Computed values

Crystal  Theory  Remark  Result
cubic BaSnO3(110) with a perovskite PrScO3(001) overlayer  r2SCAN+rVV10  -  work of separation 3.19 J/m²; shortest distance across 2.07 Å; interface dipole -0.531 eV
monoclinic Ga2O3(100) with a cubic MgS(100) overlayer  r2SCAN+rVV10  -  work of separation 0.475 J/m²; shortest distance across 2.24 Å; interface dipole -0.238 eV
I-4 ZnAl2Se4(100) on Amm2 KNbO3(100)  r2SCAN+rVV10  -  work of separation 0.141 J/m²; shortest distance across 2.99 Å; interface dipole 0.315 eV
fcc Au(111) with a hexagonal Nb2AlC(0001) overlayer  r2SCAN+rVV10  -  work of separation 4.08 J/m²; shortest distance across 2.73 Å; contact potential -0.330 eV
α-BiTaO4(010) with a rhombohedral Sb(0001) overlayer  r2SCAN+rVV10  this method failed a lab check: work of separation  work of separation 0.251 J/m²
R-3m RbSmS2(10-11) on I-42d CuGaSe2(110)  r2SCAN+rVV10  -  work of separation 0.443 J/m²; shortest distance across 2.25 Å; interface dipole -1.71 eV
monoclinic ZnSiO3(110) with a cubic BP(110) overlayer  r2SCAN+rVV10  -  work of separation 1.12 J/m²; shortest distance across 1.45 Å; interface dipole -0.971 eV
Pnma NaMgF3(010) on Pbca HfO2(011), fit 2  r2SCAN+rVV10  -  work of separation 1.48 J/m²; shortest distance across 1.98 Å; interface dipole -0.662 eV
tetragonal BaTiO3(100) with a tetragonal ThOSe(001) overlayer  r2SCAN+rVV10  -  work of separation 0.677 J/m²; shortest distance across 2.78 Å; interface dipole -0.856 eV
orthorhombic IrGe(001) with a fcc Cu(111) overlayer, lattice match 2  r2SCAN+rVV10  -  work of separation 2.78 J/m²; shortest distance across 2.33 Å; contact potential 0.209 eV
L21 Co2FeAl(100) with an orthorhombic LaRh(010) overlayer  r2SCAN+rVV10  -  work of separation 2.90 J/m²; shortest distance across 2.72 Å; contact potential -1.34 eV
cubic BeS(110) with a rock-salt LiI(110) overlayer  r2SCAN+rVV10  -  work of separation 0.251 J/m²; shortest distance across 2.54 Å; interface dipole -0.440 eV
hexagonal MoSe2(0001) with a tetragonal Ba2SnO4(001) overlayer  r2SCAN+rVV10  -  work of separation 0.415 J/m²; shortest distance across 3.43 Å; interface dipole -0.641 eV
P-43n Ag3PO4(110) on Fd-3m CoAl2O4(110)  r2SCAN+rVV10  -  work of separation 1.70 J/m²; shortest distance across 1.82 Å; interface dipole -1.10 eV
tetragonal InGaAs2(100) [zincblende (110)] with a hexagonal BN(0001) overlayer  r2SCAN+rVV10  -  work of separation 0.268 J/m²; shortest distance across 3.38 Å; interface dipole -0.314 eV
Pnna BiNbO4(010) on Pcca BiGaO3(010), fit 2  r2SCAN+rVV10  -  work of separation 1.71 J/m²; shortest distance across 2.14 Å; interface dipole -0.230 eV